Computed values

* O8Re2Zn (#164): r²SCAN+rVV10 average Bader volume of Zn 8.3 Å3, average Bader volume of Re 11.6 Å3, average Bader volume of O 17.0 Å3
* AuRbScTe3 (#11): r²SCAN+rVV10 average Bader volume of Rb 28.6 Å3, average Bader volume of Au 24.1 Å3, average Bader volume of Sc 11.6 Å3, average Bader volume of Te 42.0 Å3
* AlGe2Sc2 (#71): r2SCAN average Bader volume of Sc 12.1 Å3, average Bader volume of Al 14.3 Å3, average Bader volume of Ge 26.9 Å3
* BMgNi4 (#191): r2SCAN average Bader volume of Mg 5.9 Å3, average Bader volume of Ni 13.6 Å3, average Bader volume of B 7.7 Å3
* Ag2MgZn2 (#127): r2SCAN average Bader volume of Mg 7.2 Å3, average Bader volume of Ag 22.7 Å3, average Bader volume of Zn 15.3 Å3
* Ba2Pt6SnZn (#12): r2SCAN average Bader volume of Ba 25.9 Å3, average Bader volume of Pt 24.0 Å3, average Bader volume of Zn 14.0 Å3, average Bader volume of Sn 19.6 Å3
* aluminate sodalite Al6Cd4O12Te: r2SCAN average Bader volume of Cd 19.1 Å3, average Bader volume of Al 3.5 Å3, average Bader volume of O 18.1 Å3, average Bader volume of Te 47.1 Å3
* As2Au2KLi2 (#166): r2SCAN average Bader volume of K 21.9 Å3, average Bader volume of Li 3.6 Å3, average Bader volume of Au 29.1 Å3, average Bader volume of As 29.8 Å3
* FeKS3U (#63): r2SCAN average Bader volume of K 21.3 Å3, average Bader volume of Fe 12.9 Å3, average Bader volume of U 19.6 Å3, average Bader volume of S 30.3 Å3
* Ag5Al6Zn (#65): r2SCAN average Bader volume of Ag 19.9 Å3, average Bader volume of Zn 15.9 Å3, average Bader volume of Al 13.5 Å3
* O13Pb4ScTa3 (#160): r2SCAN average Bader volume of Pb 22.0 Å3, average Bader volume of Sc 8.5 Å3, average Bader volume of Ta 9.0 Å3, average Bader volume of O 13.6 Å3
* LaRuZn4 (#51): r2SCAN average Bader volume of La 23.0 Å3, average Bader volume of Ru 19.5 Å3, average Bader volume of Zn 16.8 Å3
* Ba3Pt2Sn7 (#65): r2SCAN average Bader volume of Ba 26.9 Å3, average Bader volume of Pt 28.1 Å3, average Bader volume of Sn 29.7 Å3
* Al9Au2Y3 (#71): r2SCAN average Bader volume of Y 16.3 Å3, average Bader volume of Au 32.7 Å3, average Bader volume of Al 17.0 Å3
* Br6K4Mg (#167): r²SCAN+rVV10 average Bader volume of K 21.6 Å3, average Bader volume of Mg 6.0 Å3, average Bader volume of Br 41.3 Å3
* AgCrNi6 (#123): r2SCAN average Bader volume of Cr 9.7 Å3, average Bader volume of Ni 11.4 Å3, average Bader volume of Ag 14.4 Å3
* Cl4CuLi (#14): r²SCAN+rVV10 average Bader volume of Li 3.6 Å3, average Bader volume of Cu 10.3 Å3, average Bader volume of Cl 27.0 Å3
* Mg5Pd10Si16 (#216): r2SCAN average Bader volume of Mg 6.4 Å3, average Bader volume of Pd 21.5 Å3, average Bader volume of Si 15.6 Å3
* CoSb2Sm (#129): r2SCAN average Bader volume of Sm 19.1 Å3, average Bader volume of Co 14.4 Å3, average Bader volume of Sb 29.2 Å3
* SbTe2Y3 (#71): r²SCAN+rVV10 average Bader volume of Y 17.1 Å3, average Bader volume of Sb 41.8 Å3, average Bader volume of Te 40.9 Å3
* Nb6PtTi (#38): r2SCAN average Bader volume of Ti 11.1 Å3, average Bader volume of Nb 17.2 Å3, average Bader volume of Pt 24.1 Å3
* Na3Sc2MoO6 (C2/m): r²SCAN+U average Bader volume of Na 7.8 Å3, average Bader volume of Sc 8.3 Å3, average Bader volume of Mo 12.9 Å3, average Bader volume of O 14.5 Å3
* La2Se3Y (#164): r²SCAN+rVV10 average Bader volume of La 23.4 Å3, average Bader volume of Y 16.2 Å3, average Bader volume of Se 32.1 Å3
* LaMn3Si2 (#12): r2SCAN average Bader volume of La 22.5 Å3, average Bader volume of Mn 14.1 Å3, average Bader volume of Si 21.7 Å3